Simulation summary

Within r²SCAN, Ba3O2S (P-3m1) is found to have a gap slope with pressure of -27.1 meV/GPa, a calculated gap slope with log volume of 1.67 eV, a calculated least direct gap slope with log volume of 1.93 eV and a hydrostatic bulk modulus of 61.4 GPa.